Calculated properties

- M-GdTaO4: r2SCAN formation energy -3.51 eV per atom
- α-Cu3V2O8 [No. 2]: LDA density of states within about 0.4 eV of the Fermi energy 0.490 states/eV per atom, near-EF spin polarization -2.48 %, highest spin magnetic moment among all atomic sites 0.067 Bohr magnetons
- LaNi2SnP, (100) slab, about 11 Å thick (on the ordered crystal's own axes), with Ce for the outermost La: PBEsol E_vac − EF 4.00 eV
- (010) ordered LaP0.2As0.8 surface [No. 71], 12.2 Å film: r2SCAN CBM depth below vacuum 3.70 eV
- Au [Fm-3m], Ru substituting for Au, 1 in 27: PBEsol density of states within about 0.4 eV of the Fermi energy 0.438 states/eV per atom
- Sr2Fe2OSe2F2 [No. 139], neutral iron interstitial (Fe_i), 36-atom cell, from the pure elements: r2SCAN (remark: doubtful: the reference from which the result counts may be unsound) defect formation energy 2.80 eV
- MgPt3O8 [No. 166], neutral platinum antisite on the magnesium site (Pt_Mg), 48-atom cell, from the pure elements: rVV10 (remark: doubtful) defect formation energy 3.54 eV
- Ni3Sn-type La3Al [P63/mmc], (0001) surface, 5.4 Å film: PBEsol density of states within about 0.2 eV of the Fermi energy 1.276 states/eV per atom
- HgZn2SeTe2 [No. 1], neutral vacant tellurium site (Va_Te) (site 1 of 4), 24-atom cell: HSE06 theoretical largest Eg near the Fermi energy 1.097 eV, theoretical HOMO-LUMO gap 1.097 eV
- (100) Cs2NiBr5 surface [No. 107], 18.8 Å film: r2SCAN+rVV10 CBM depth below vacuum 5.76 eV
- wurtzite boron phosphide [P6₃mc], substitutional Zn impurity at the B site, 1 in 36: AK13 theoretical largest Eg near the Fermi energy 1.687 eV, theoretical HOMO-LUMO gap 0.000 eV [lab value: undoped BP (sphalerite): band gap 2.1 eV (298 K, approximate)]
- W3VS7Se [No. 156]: PBEsol+DMFT largest screened d-shell local moment in the paramagnetic phase 0.487 Bohr magnetons, largest instantaneous d-shell magnetic moment 1.821 Bohr magnetons
- Rh5NiAl4 [No. 123], neutral vacant aluminum site (Va_Al) (8-fold site), 40-atom cell: r2SCAN average nearest-neighbor outward relaxation at the defect site -0.021 Å, largest atomic shift in the host crystal 0.125 Å
- Sr6AuN [No. 12], neutral strontium interstitial (Sr_i), 32-atom cell: HISS density of states within about 0.4 eV of the Fermi energy 0.603 states/eV per atom
- TaWAu [No. 129]: r2SCAN a-axis length 3.307 Å, cell parameter along the c axis 9.266 Å, density 18.41 g/cc, mean nearest-neighbour (NN) spacing 2.789 Å, shortest nearest-neighbor distance 2.787 Å
- AuPS2, neutral P vacancy in a sheet, 32-atom cell: LDA (remark: doubtful) CBM depth below vacuum 5.55 eV
- (100) VW surface [No. 65], 7.7 Å film: PBEsol surface energy γ 3.77 J/m^2
- BaMgAsH [No. 156], germanium-on-arsenic substitution (Ge_As), 1 in 9: PBEsol ΔE_sub 1.94 eV
- CrRh2 [No. 189]: MACE-MPA-0 (machine-learned potential) incompressibility 246 GPa
- ordered ZrTaSe3.5S0.5 [No. 6], close pair: PET-OMAD-S (machine-learned potential) (remark: doubtful: it includes the strain energy of another functional's geometry) pair interaction energy (negative = attractive) 0.013 eV
- LuAlO3 [No. 74], neutral vacant oxygen site (Va_O) (3-fold site), 40-atom cell, from the pure elements: WC (remark: doubtful: it includes the strain energy of another functional's geometry) defect formation energy 6.86 eV
- Ca3SbBr3 [No. 221]: mBEEF optical transition energy (median) 5.878 eV
- Cs2MoOBr5 [No. 107]: r2SCAN+D3(BJ) theoretical bandgap energy 1.42 eV
- Nb5MoSn2 [P-4m2], neutral Sn vacancy, 32-atom cell, from the pure elements: SG4 (remark: doubtful: it includes the strain energy of another functional's geometry) defect formation energy 5.35 eV